HSE06-D3(BJ)//r²SCAN+rVV10 gives the reaction O-SiH2(NEt2)* + NH3 → O-SiH(NH2)(NEt2)* + H2 (co-reactant's ligand exchange; following O-H* + SiH2(NEt2)2 → O-SiH2(NEt2)* + HNEt2; the grafted Si is bonded to one O of the surface) on α-cristobalite SiO2(101) with 4.9 single silanols per nm² (1.63 nm² cell) (remark: r2SCAN+rVV10 missed its lab check on barriers; a higher saddle may lie on the way) an E_act (adsorbed reactants → TS) of 1.42 eV, an ETS relative to the separated reactants of 0.72 eV and an activation barrier for the reverse reaction, starting from the adsorbed products of 1.43 eV.